Simulation summary

PBEsol (partly with r2SCAN force constants) + T-matrix and Boltzmann transport gives a N interstitial defect in cubic boron phosphide (1×10²⁰ cm⁻³ of defects in the +1 charge state, neglecting phonon-carrier scattering) (remark: the same calculation in r2SCAN missed its lab check on dopants that give free carriers; from a small supercell, whose images affect the defect strongly) a mean phonon scattering rate at 1.5 THz due solely to defect-induced IFC changes of 0.19 ns⁻¹, a mean phonon scattering rate at 2 THz due solely to defect-induced IFC changes of 0.68 ns⁻¹, a mean phonon scattering rate at 3 THz due solely to defect-induced IFC changes of 4.7 ns⁻¹, a mean phonon scattering rate at 4 THz due solely to defect-induced IFC changes of 26 ns⁻¹, a mean phonon scattering rate at 6 THz due solely to defect-induced IFC changes of 140 ns⁻¹ and a mean phonon scattering rate at 8 THz due solely to defect-induced IFC changes of 90 ns⁻¹.
LAK on r2SCAN geometries predicts that an O atom (bonded to 3 Ga; 2.38 Å from the defect) at interstitial H (charge -1; as H on metal; nearest metals Ga at 1.5 Å, Ga at 2.8 Å, Ga at 3.1 Å, Ga at 3.3 Å and In at 3.4 Å) in a-InGaO (In:Ga = 1:5) (remark: such values missed their lab check; a learned potential made the glass; usually not the lowest form at this charge) has an oxygen-17 quadrupolar coupling C_Q of 5.81 MHz.
LAK ΔSCF on r2SCAN geometries gives a Ga atom (neighbours O at 1.81, 1.85, 1.89 and 1.92 Å; nearest metal Ga at 3.08 Å; 2.67 Å from the defect) at interstitial H (charge +1; as a hydroxyl; nearest metals Ga at 2.5 Å, Ga at 2.6 Å, In at 2.7 Å, Ga at 2.7 Å and In at 2.9 Å) in a-InGaO (In:Ga = 1:2) (remark: not checked against measurements; a learned potential made the glass; includes a lasting rearrangement of the glass; without the cell's charged background, about 0.2 eV higher per unit of positive charge) a Ga 2p chemical shift in binding energy, referenced to the average of all Ga sites in the defect-free film of 0.39 eV.
r2SCAN+rVV10 gives the reaction [C3H7O]* + HfCp(NMe2)3 → NMe2* + [C3H7O]Hf(C5H5)(NMe2)2 (HfCp(NMe2)3 = (cyclopentadienyl)tris(dimethylamido)hafnium) at a full inhibitor layer of isopropanol (bound by iPrOH → C3H7O* + ½ H2; 4.0 per nm²), less one molecule per cell, on bare W(110) surface (slab cell with a surface area of 1.48 nm²) (remark: not checked against measurements) a ΔE_r for forming the adsorbed products from the non-interacting reactants of -0.54 eV and a reaction energy between isolated reactants and isolated products of 0.31 eV.
optB88-vdW//rev-vdW-DF2 gives SiClF3 adsorbed on the Si-terminated TaSi2(10-12) surface (remark: the same calculation in rev-vdW-DF2 missed its lab check) an adsorption energy E_ads (negative = bound) of -0.37 eV and a ΔE_form (ref. HF(g), SiH4(g), HCl(g), H2(g)) of -5.19 eV.
HSE06 hybrid DFT predicts that a Mn interstitial defect in bixbyite indium oxide (Ia-3) (lowest-energy state along the hop path) (remark: not checked against measurements) has a relaxation volume ΔV_rel of the +2 charge state, Fermi energy at the valence band edge of 10.4 Å^3 and a trace of the relaxation volume tensor for q = +2, E_F at the CBM of 22.3 Å^3.
r2SCAN meta-GGA predicts that Al_Pt at the (111) intrinsic stacking fault in platinum (Pt) (Fm-3m) (remark: this method missed its lab check) has a Δγ per 1% of sites (dilute random solution estimate) of -3.5 mJ/m².
HSE06 hybrid DFT predicts that a Cr atom occupying a Ga lattice site in indium gallium zinc oxide (ZnInGaO4) (R3m) has a d_min(Cr–O), q = +2 of 1.67 Å, a displacement of Cr from the lattice site in charge state +2 of 0.05 Å, a d_min(Cr–O), q = +1 of 1.79 Å, a displacement of Cr from the lattice site in charge state +1 of 0.01 Å, a d_min(Cr–O), q = 0 of 1.92 Å and a displacement of Cr from the lattice site in charge state 0 of 0.04 Å.
DFT (PBEsol) predicts that N at the Ir/TiN coincidence interface (Ir(111) ∥ TiN(111), N-terminated) (interfacial solute density of one atom per 1.02 nm², 16:13 surface cells in coincidence at 13.9°, TiN side strained by 0.8% and 0.8%) (remark: not checked against measurements; an idealized interface, with no sites tried inside the TiN) has an E_seg at the most stable segregation site, relative to an interstitial site in bulk Ir (negative if bound) of -1.66 eV.
r2SCAN meta-GGA predicts that an O atom (bonded to 3 In and 1 Zn; 3.65 Å from the defect) at an O vacancy (charge 0; the missing O was bonded to 1 In, 1 Ga and 2 Zn; nearest metals Ga at 1.6 Å, In at 1.7 Å, Zn at 2.4 Å, Zn at 2.5 Å and Zn at 3.5 Å) in amorphous In-Ga-Zn oxide (In:Ga:Zn = 4:1:1) (remark: such values missed their lab check; a learned potential made the glass) has an oxygen-17 quadrupolar coupling C_Q of 2.59 MHz and a quadrupolar asymmetry parameter η_Q of 0.59.
r2SCAN+rVV10 predicts that iPrOH adsorbed on bare anatase TiO2(101) (non-dissociative adsorption, θ = 0.86 nm⁻²) has a net atoms-in-molecules (Bader) charge on the adsorbate of 0.07 e and an adsorption-induced vacuum level shift of -0.70 eV.
r2SCAN+rVV10//rev-vdW-DF2 predicts that Mo(CH3NCH2)(N(CH3)2)3 adsorbed on Mo(110) precovered with 9.1 C per nm² (lateral cell area: 1.75 nm²) (remark: the same calculation in rev-vdW-DF2 missed its lab check on clean surfaces; the surface itself rearranges; the layer has a lower arrangement that the search missed; may include a further rebuilding of the surface) has an energy of formation from Mo(s), CH4(g), NH3(g) and H2(g) of 6.06 eV and an adsorption energy relative to that on the clean surface (positive = destabilized) of 0.71 eV.
RPBE-D3//r2SCAN+rVV10 gives AlMeCl2 adsorbed on bare Si(100), with buckled dimers (p(2×2)) (coverage 0.85 per nm², reacted: split into AlCl2 (on Si) and CH3 (on Si), 1 Al-C bond opened) (remark: the same calculation in r2SCAN+rVV10 missed its lab check; counts from the monomer, though the vapour can be largely dimers; other products may be lower) a reactive adsorption energy E_ads vs. gas-phase adsorbate (more negative = stronger binding) of -2.23 eV.
RPBE gives the WSi2/TiN/WSi2 heterostructure with C11b (110) leads and a rocksalt (111) spacer that is N-terminated and 7 atomic planes thick (stack listed bottom to top, 3:7:3 surface unit cells, maximum strain 1%, twist between close-packed rows of successive crystals 19° then 19°) (remark: the same calculation in r2SCAN missed its lab check; an idealized interface) an adhesion work between TiN and the top WSi2 of 1.91 J/m^2.
RPBE predicts that a •N≡Ga3 center near the interface of SiO2 on GaN(1-100) (0.7 Å into the GaN from interface 2, total charge 0, reaction: N• + H2 → N-H + H) (remark: one path at one site in one model; not checked against measurements) has an E_a,fwd of 0.32 eV, an activation energy for the reverse reaction, E_a,r of 0.53 eV and a reaction energy ΔE_r (E_FS − E_IS) of -0.21 eV.
PBEsol ΔSCF on r2SCAN+rVV10 geometries gives a surface O atom (bonded to Si, and to Hf of the adsorbate; 0.4 Å below the adsorbate-free surface's top heavy atom) beside the adsorbed product of the step O-Hf(NEtMe)3* + glycol → O-Hf(NEtMe)2(OCH2CH2OH)* + HNEtMe (earlier: Hf(NEtMe)4 binds at O-H and loses NEtMe as HNEtMe) on (101)-oriented α-cristobalite SiO2 with a single-silanol surface concentration of 4.9 × 10¹⁴ cm⁻² (coverage = 0.61/nm2) (remark: its lab check passed, but had no case like this; the product may have lower forms) a BE(O 1s) relative to E_vac of the surface prior to adsorption (single-line experimental calibration) of 536.40 eV and an E_B(O 1s) − E_B(substrate O 1s) of -1.54 eV.